[PBE+D2] Te [C2/m, no. 12] (remark: doubtful): mean Fermi velocity = 8.135 10⁵ m/s
[LDA (VWN)] AuSbS2 [P4mm, no. 99]: mean Fermi velocity = 9.599 10⁵ m/s
[TPSS] Ag3Zn [Pm-3m, no. 221], at the lattice parameters of Hg3Zn (remark: doubtful): mean Fermi velocity = 10.34 10⁵ m/s
[GGA-PBE] Ru2FeSi [Fm-3m, no. 225]: mean Fermi velocity = 3.277 10⁵ m/s, spin polarisation near the Fermi level = 52.60 %, largest spin moment on one atom = 2.933 μB, Drude plasma energy (mean over directions) = 4.360 eV, resistivity times mean free path, ρλ (mean over directions) = 10.45 10⁻¹⁶ Ω m² [measured: ordered moment 3.7 μB (Heusler, L21/B2, for Fe, 4.2 K)]
[LDA] MoTeSe [P3m1, no. 156]: mean Fermi velocity = 2.874 10⁵ m/s
[GGA-PBE] CsCl-type HfCo: mean Fermi velocity = 4.003 10⁵ m/s, largest spin moment on one atom = 1.030 μB
[LDA] GaAl2 [I4/mmm]: mean Fermi velocity = 13.05 10⁵ m/s
[GGA-PBE] B2 MgPd (remark: doubtful): mean Fermi velocity = 6.222 10⁵ m/s
[WC] HfH2 [I4/mmm, no. 139], at the lattice parameters of TiH2 (remark: doubtful): mean Fermi velocity = 4.548 10⁵ m/s
[GGA-PBE] TaWN2 [P4/mmm, no. 123] (remark: doubtful): mean Fermi velocity = 6.897 10⁵ m/s
[GGA-PBE] RuAg [P-6m2, no. 187], at the lattice parameters of CoAg: mean Fermi velocity = 3.460 10⁵ m/s
[LDA] hcp Ni [P6_3/mmc, no. 194] (remark: doubtful): mean Fermi velocity = 2.085 10⁵ m/s